| crystal | space group | case | method | remark | result |
|---|---|---|---|---|---|
| Na2PtS2 | Immm | (010) surface, 9.9 Å film | HISS+SOC | doubtful: it includes the strain energy of another functional's geometry | γ_surf 0.58 J/m2 |
| B3CV3 | Cmcm | (0 0 1) slab, 4.4 Å film | optB88-vdW | - | E_vac − EF 4.88 eV |